Computed values

At the r²SCAN+rVV10 on rev-vdW-DF2 geometries level, an ordered monolayer of the alcohol C12H26O (R-OH → RO* + H*, R = dodecyl, H* on a surface anion) on bare AlN(10-10) (4.32 molecules per nm², 2 per cell) (remark: not checked against measurements) shows a SAM formation energy per molecule vs the unfunctionalized surface and gas-phase precursor (negative if exothermic) of -4.27 eV.
At the r²SCAN+rVV10//rev-vdW-DF2 level, the reaction NiCp2(g) + 5 N2H4(g) → Ni(s) + 10 HCN(g) + 10 H2(g) (remark: this method missed its lab check, putting depositions too far uphill) shows a ΔE_elec of reaction of 11.55 eV, a ΔrG at 200 °C, pi = 1 bar for every gas of -0.69 eV, a ΔrG at 300 °C, pi = 1 bar for every gas of -2.65 eV and a ΔrG at 400 °C, pi = 1 bar for every gas of -4.65 eV.
At the DFT-r2SCAN level, a complex of a vacancy on the oxygen sublattice and nitrogen replacing oxygen in corundum (alumina) (total magnetic moment 0 μB for q = +3 and 1 μB for q = +2, metastable configuration at q = +3) (remark: one vibration describes it poorly; one charge would lose its carrier to a band; from an extrapolated curve; such values missed their lab check) shows a Huang–Rhys factor S for relaxation in charge state +3 from the geometry of charge state +2 of 22.
At the B3LYP-D4/C-PCM level, aqueous-phase Si(OH)₃-PH₂ (starting species, no attack yet on the dash-marked bond) shows a length of the Si–P bond to the leaving group of 2.250 Å.
According to r²SCAN on HSE06 geometries, C on B's site next to C on N's site in h-BN (P63/mmc) (at the measured lattice, charge +1, spin 1/2, about C2v symmetry, nucleus: N with 1 C at 1.36 Å and 2 B at 1.48 to 1.51 Å, 2.41 Å from the atom with the most spin, mean of 2 alike) (remark: in a test radical the isotropic part was over 25% off the all-electron value) has an isotropic hyperfine parameter A_iso of ¹⁴N of 4.14 MHz and a dipolar hyperfine coupling T of ¹⁴N (A∥ = A_iso + 2T) of 3.78 MHz.
According to rev-vdW-DF2, the band of the symmetric C-H stretch of CH3 bonded to C (one mode per cell) at the reacting site after the step Pt(MeCp)Me3 → Pt(MeCp)Me2* + Me* on Mo(110) with no preadsorbed species (cell area 1.1 nm²) (remark: such values missed their lab check in r2SCAN+rVV10; other bonds also changed, which the equation doesn't show; the product may have lower forms) has a harmonic vibrational frequency of 2885 cm-1.
At the harmonic transition-state theory on RPBE//rev-vdW-DF2 level, the reaction Ru(CH2CHCHCH2)(PhEt)* → Ru(PhEt)* + CH2CHCHCH2* on Ru(0001) precovered with 10.1 H per nm² (1.59 nm² cell, PhEt: ethylbenzene) (remark: an adsorbate's ring lies on the surface, and has nearly left its metal; the barrier may be far too high, as the path may not begin at the reactant's lowest pose; the search may have missed a lower arrangement of the layer; the saddle is mainly another motion than the bond's breaking; may be too fast, as any rise to the separated fragments isn't counted) shows a log₁₀ of the forward rate constant kf (s⁻¹) at 200 °C of -2.7, a log₁₀ of the forward rate constant kf (s⁻¹) at 300 °C of 0.3 and a log₁₀ of the forward rate constant kf (s⁻¹) at 400 °C of 2.4.
According to DFT-r2SCAN, an O atom (bonded to 1 Ga and 2 Zn; 2.59 Å from the defect) at an O vacancy holding one H (charge -1; as H on metal; the missing O was bonded to 1 In and 2 Ga; nearest metals Ga at 1.7 Å, In at 1.8 Å, Ga at 2.1 Å, Ga at 3.0 Å and Ga at 3.5 Å) in amorphous In-Ga-Zn oxide (In:Ga:Zn = 2:3:1) (remark: such values missed their lab check; a learned potential made the glass; the structure isn't a minimum in HSE06; metals trap two of the electrons, and in HSE06 such forms are almost never as stable as charge +1; includes a lasting rearrangement of the glass) has a ¹⁷O NMR quadrupolar coupling parameter C_Q of 4.24 MHz and a quadrupolar asymmetry parameter ηQ of 0.79.
According to RPBE//r²SCAN+rVV10, the removal of one surface atom as SiI(g) on Si(110) with one H on every top Si atom after H→I exchange of 7.2 per nm² (1.25 nm² surface cell) (remark: not checked against measurements; a rebuilt layer, which a real surface needn't reach; an upper bound) has a ΔE_removal at the most favorable site found, with any ligands drawn from the surface of 3.74 eV.
According to DFT-HSE06, osmium replacing hafnium in monoclinic hafnium oxide (P2₁/c) (charge -1, spin 1/2, about C1 symmetry, nucleus: Hf with 7 O at 2.03 to 2.26 Å, 3.33 Å from the atom with the most spin) has a net unpaired spin inside the atomic Voronoi polyhedron of 0.001 electrons and a d-projected spin magnetization within the atom's PAW sphere of 0.001 electrons.
According to RPBE//rev-vdW-DF2, the reaction Ir(CH2CHCHCH2)(Cp)* → Ir(Cp)* + CH2CHCHCH2* on Ir(211) precovered with 7.7 O per nm² (1.82 nm² cell) has a transition-state energy relative to the gas-phase reactant of 1.47 eV and a change in transition-state energy from the clean surface, with both energies relative to the gas of 3.16 eV.
At the DD-PBE0 on HSE06 geometries level, a complex of iron replacing gallium and beryllium replacing gallium in gallium nitride (q = -1, S = 5/2, approximately C1 symmetry) shows a N↑ − N↓ summed over all Be atoms of 0.01 electrons, a N↑ − N↓ summed over all Fe atoms of 4.07 electrons, a N↑ − N↓ summed over all Ga atoms of 0.11 electrons and a N↑ − N↓ summed over all N atoms of 0.81 electrons.
At the ωB97M-V/SMD//B3LYP-D4 with 12 explicit outer waters level, [Sb(C₆H₄O₂)(OH)₄]- in aqueous media (octahedral, singlet, ligand bound by 2 phenolic O; ligand, in any protonation state: catecholate) shows a total outer-water charge (IAO) of -0.23 e.
According to DFT-PBEsol, the solute element Al at the (111)-oriented free surface of cubic cobalt (Fm-3m) (substitutional Al in the topmost Co layer at the base of a close-packed step (type B, triangular microfacet), Al–Al spacing 7.3 Å along the step, unreconstructed vicinal (332) with 11.3 Å terraces) has a local magnetic moment on Al of 0.1 Bohr magnetons.
At the HISS level, an As dangling bond (backed by one As, one Ga and one In) with added S near the interface of Al₂O₃ on As-terminated In₀.₅Ga₀.₅As(001) (0.9 Å into the In₀.₅Ga₀.₅As from its upper (001) interface with Al₂O₃, arsenic-terminated (interface 1)) (remark: one site in one model; one charge is only metastable; a lower structure may be missing; the passivant also bonds to other atoms; includes a wider rearrangement of the stack; the same calculation in HSE06 missed its lab check) shows a defect transition level (+1/0) above EV of In₀.₅Ga₀.₅As of -0.07 eV, a defect transition level (+1/-1) above EV of In₀.₅Ga₀.₅As of -0.11 eV and a defect transition level (0/-1) above EV of In₀.₅Ga₀.₅As of -0.15 eV.
According to RPBE on r²SCAN geometries, the recoil ejection of N from the surface of surface obtained by adding 1.5 N atoms per nm² to bare Cu(111) (nitrogen at the very top of the slab, attached through 3 N–Cu bonds, recoiling perpendicularly outward, 0 K, 0.66 nm² cell) (remark: the same calculation in r2SCAN missed its lab check on differences between elements' cohesive energies) has a vertical dissociation energy for removing a neutral nitrogen atom at fixed geometry of 3.26 eV.